Simulation summary

| crystal | system | functional | remark | log10 of the reactive sticking probability at 300 °C, assuming no blocking by the layer |
|---|---|---|---|---|
| the reaction (CH3)3CNH2* → (CH3)3CNH* + H* on Mo(110) precovered with 1.7 PhEt per nm² | 1.75 nm² cell, PhEt: ethylbenzene | harmonic transition-state theory on rev-vdW-DF2 | this method missed its lab check on clean surfaces' barriers; the barrier may be too high, as the path starts above the reactants' lowest state; the layer rearranges into a higher form than its reference, and a lower one may exist; the search may have missed a lower arrangement of the layer; any barrier to entering the layer is left out; may be too fast, as any rise to the separated fragments isn't counted | -1.4 |
| decomposition of CH₃CH₂I* to C₂H₅* + I* over Ru(0001) in the presence of coadsorbed cyclopentadienyl (Cp) at 1.9 nm⁻² | A = 1.59 nm² | harmonic transition-state theory on RPBE//rev-vdW-DF2 | any barrier to entering the layer is left out; further bonds break past the saddle | -3.5 |
| HCOOH* → COOH* + H* on Rh(211) precovered with 2.8 CH₂CHCH₂/nm² | A = 1.07 nm² | harmonic transition-state theory on r²SCAN+rVV10//rev-vdW-DF2 | the same calculation in rev-vdW-DF2 missed its lab check on clean surfaces' barriers; the layer rearranges into a higher form than its reference, and a lower one may exist; any barrier to entering the layer is left out; the slab's lower magnetic state isn't used | 0.0 |